r2SCAN predicts that the point defect Ge_O (site 3 of 4) in orthorhombic Al4Bi2O9 in Pbam, No. 55 (1 of 18 replaced) has a calculated widest gap near the Fermi level of 1.381 eV and a calculated gap between filled and empty levels of 0.028 eV.
r²SCAN+rVV10 predicts that the (110) face of tetragonal Al4Ni3Ru in P4/mmm, No. 123 (8.3 Å thick film) has a density of states within about 0.2 eV of the Fermi level of 0.453 states/eV per atom.